First-principles data

| Compound | Space group | Functional | Shortest distance from S to its first shell of neighbours [Å] | Longest distance from S to its first shell of neighbours [Å] |
|---|---|---|---|---|
| C20H8S2 | P21/c | HSE06+D3 | 1.758 | 1.758 |
| Ag2Te2S | C2/m | DFT (r2SCAN) | 2.427 | 2.704 |